Computed values

At the r²SCAN+rVV10 level, tBuOH adsorbed on fluorinated monoclinic HfO2(-111), with 18.3 F per nm² (coverage 0.76 per nm², intact) (remark: not checked against measurements; the surface is metastable, as it has a lower form; a bond of the surface opens) shows a ΔE$_{ads}$ (negative means binding) of -1.43 eV.
According to ωB97M-V//r²SCAN+rVV10, ZrCp(NMe2)3 adsorbed on Si(100)-(2×1), with one OH and one H on each dimer, and every OH on the same side of the row (coverage 0.85 × 10¹⁴ cm⁻², molecular state) (remark: not checked against measurements; at best metastable, as a reacted form is lower in r2SCAN+rVV10) has a ΔE$_{ads}$ (negative means binding) of -1.03 eV.
According to rev-vdW-DF2//r²SCAN+rVV10, MeOH adsorbed on a free monolayer of WSe2 (coverage 0.66 × 10¹⁴ cm⁻², molecular state) (remark: not checked against measurements) has a ΔE$_{ads}$ (negative means binding) of -0.20 eV.
According to rev-vdW-DF2, Al(N(CH$_{3}$)$_{2}$)3 on the Al termination of Al$_{3}$Ta(110) (remark: this method missed its lab check) has a binding energy to the surface (negative if bound) of -2.96 eV and an E$_{f}$ (vs. Al(s), CH$_{4}$(g), NH$_{3}$(g), H$_{2}$(g)) of 2.01 eV.
At the r²SCAN+rVV10 level, α-cristobalite SiO$_{2}$(101) with 4.9 Si-H per nm² and adsorbed HfCl$_{4}$ (coverage 0.61 × 10¹⁴ cm⁻², molecular state) (remark: not checked against measurements) shows a ΔE$_{ads}$ (negative means binding) of -0.39 eV.
According to r²SCAN+rVV10//rev-vdW-DF2, CH$_{2}$CHI on Ir(111) (remark: the same calculation in rev-vdW-DF2 missed its lab check; some starts fell apart, so it may be short-lived) has a binding energy to the surface (negative if bound) of -2.24 eV and an E$_{f}$ [CH$_{4}$(g)/HI(g)/H$_{2}$(g) reference] of 0.96 eV.
According to r²SCAN+rVV10, ZnEt2 adsorbed on bare wurtzite ZnO(10-10) (coverage 0.54 × 10¹⁴ cm⁻², molecular state) (remark: not checked against measurements; at best metastable, as a reacted form is lower in r2SCAN+rVV10) has a ΔE$_{ads}$ (negative means binding) of -1.78 eV.
According to r²SCAN+rVV10//rev-vdW-DF2, the HCOOH adsorbate on the Ru(0001) slab with a pre-existing adlayer of 1.9 Cp rings/nm² (A = 1.59 nm²) (remark: the same calculation in rev-vdW-DF2 missed its lab check on clean surfaces) has a binding energy to the surface (negative if bound) of -0.91 eV.